Within r²SCAN+D3(BJ), wurtzite CdS is found to have an electron effective mass of 0.16 mₑ. In the lab, it shows an electron mass of 0.21 m_e (average weighted mass).